First-principles data

Q: What does r²SCAN give for an O vacancy with added F near the interface of monoclinic HfO2(001) on amorphous SiO2 (0.2 Å into the monoclinic HfO2 from interface 1) (remark: one site in one model; the defect moves or rebonds away from this site; includes a wider rearrangement of the stack; its depth differs with its charge; the same calculation in HSE06 missed its lab check)?
A: The transition level above valence band of monoclinic HfO2 (+1/-1) is 3.63 eV.